With WC, we obtain for PtPdHgIn (Pmmm) a density of states within about 0.2 eV of the Fermi energy of 0.434 states/eV per atom and a mean magnitude of the group velocity on the Fermi surface of 6.800 10⁵ m/s.
Calculations on In6Sr2Si (P-3m1, trigonal) with PBEsol yield a density of states within about 0.2 eV of the Fermi energy of 0.446 states/eV per atom, a polycrystalline shear modulus in the Voigt-Reuss-Hill approximation of 20.60 GPa, an E_VRH of 53.45 GPa, an elastic stiffness constant C11 of 71.91 GPa, an elastic stiffness constant C12 of 29.80 GPa and an elastic stiffness constant C13 of 30.69 GPa.
With HSE06, we obtain for Ga4AlNAs4 (R3m, rhombohedral) a density of states within about 0.2 eV of the Fermi energy of 0.018 states/eV per atom.
With LDA, we obtain for YGa3 (Pm-3m) (on the lattice of YPt3) a density of states within about 0.2 eV of the Fermi energy of 0.354 states/eV per atom and a mean magnitude of the group velocity on the Fermi surface of 8.142 10⁵ m/s.